{"formula": "aqueous species Fe(C3H11N2)(OH)(H2O)4³⁺", "case": "octahedral, sextet, ligand bound by 1 amine N, protonated at amine N; ligand, in any protonation state: 1,3-diaminopropane", "xc": "B3LYP-D4/C-PCM with no outer waters", "bond length from Fe to the ligand's amine N [Å]": 2.137, "bond length from Fe to hydroxide [Å]": 1.832, "shortest bond length from Fe to water [Å]": 2.094, "longest bond length from Fe to water [Å]": 2.182}